{"formula": "rhombohedral Al1 C2 O6 Rb1", "sg": "R-3, no. 148", "case": "Cd at the Al position, 1 in every 4 substituted", "xc": "PBEsol", "energy of substitution [eV]": 6.51}
{"formula": "trigonal Mo2Zn intermetallic", "sg": "P-3m1, no. 164", "case": "(10-10) slab, 11.5 Å slab", "xc": "r²SCAN", "calculated bandgap [eV]": 0.00}
{"formula": "(110)-oriented tetragonal Sb1 Sc1 Se1 surface", "sg": "P4/nmm, no. 129", "case": "13.4 Å slab", "xc": "r²SCAN", "remark": "doubtful", "electronic DOS in a window of about ±0.2 eV centered on the Fermi energy [states/eV per atom]": 0.481}
{"formula": "SrSn2Te3", "sg": "Pmc21", "case": "(110) surface, 12.1 Å film", "xc": "r²SCAN", "surface energy per unit area [J/m2]": 0.30}
{"formula": "monoclinic Ba2 Br1 P7", "sg": "P21/m, no. 11", "case": "neutral P vacancy (site 5 of 5), 40-atom simulation cell, with respect to the elemental phases", "xc": "PBEsol", "E_form [eV]": 1.60}
{"formula": "monoclinic As1 B3 P1 Sb1", "sg": "Cm, no. 8", "case": "neutral antisite P on the As sublattice, 36-atom simulation cell, with respect to the elemental phases", "xc": "PET-OMat-S (machine-learned potential)", "E_form [eV]": -0.68}
{"formula": "Cu2HgI4", "sg": "P-42m", "case": "In substituting for Hg, 1 in 4", "xc": "LDA", "remark": "doubtful", "M_tot per cell [Bohr magnetons]": 0.302, "largest on-site spin moment [Bohr magnetons]": 0.060}
{"formula": "orthorhombic AuSn4Sb3 (gold tin antimonide)", "sg": "Pmn21, no. 31", "xc": "rMS-RPBEl", "electronic DOS in a window of about ±0.4 eV centered on the Fermi energy [states/eV per atom]": 0.207}
{"formula": "YPd2Sn", "case": "(110) film, about 7 Å thick", "xc": "r²SCAN", "work function φ [eV]": 3.62}
{"formula": "monoclinic LaZrNbN3 (lanthanum zirconium niobium nitride)", "sg": "P21/m, no. 11", "xc": "PBEsol", "Debye temperature ΘD from the average sound velocity [K]": 558.6}
{"formula": "trigonal Co2AlSi2 (cobalt aluminum silicide)", "sg": "P-3m1, no. 164", "case": "Nb at the Al position, 1 in every 6 substituted", "xc": "r²SCAN", "unit-cell edge length a [Å]": 3.925, "c [Å]": 4.599, "average distance from the dopant site to its 6 nearest neighbors [Å]": 2.401, "per-atom volume change ΔV/V0 [%]": 1.967}
{"formula": "tetragonal Ge1 Hf1 S1", "sg": "P4/nmm, no. 129", "case": "Al at the Ge position, 1 in every 8 substituted", "xc": "r²SCAN", "calculated energy separation between the highest filled and lowest empty states [eV]": 0.000}
{"formula": "monoclinic Al3 In5 P2 Sb6", "sg": "Pm, no. 6", "xc": "HSE06", "remark": "doubtful: it includes the strain energy of another functional's geometry", "mixing energy relative to Al4PSb3 and In4PSb3 in the R3m structure [meV/atom]": 12.19}
{"formula": "monoclinic P3 S4 Y8", "sg": "C2/m, no. 12", "case": "neutral Y vacancy (next to 3 P and 3 S), 30-atom simulation cell, with respect to the elemental phases", "xc": "HSE06", "remark": "doubtful: it includes the strain energy of another functional's geometry", "E_form [eV]": 3.43}
{"formula": "trigonal TaSi2 (tantalum disilicide)", "sg": "P3112, no. 151", "case": "Sn at the Si position, 1 in every 18 substituted", "xc": "r²SCAN", "energy of substitution [eV]": 1.76}
{"formula": "trigonal Co5IrPd6 intermetallic", "sg": "P3m1, no. 156", "case": "dopant pair: middle", "xc": "r2SCAN+rVV10", "electronic DOS in a window of about ±0.4 eV centered on the Fermi energy [states/eV per atom]": 0.816, "spin polarization ratio near the Fermi energy [%]": -58.29, "M_tot per cell [Bohr magnetons]": 26.25, "largest on-site spin moment [Bohr magnetons]": 2.209}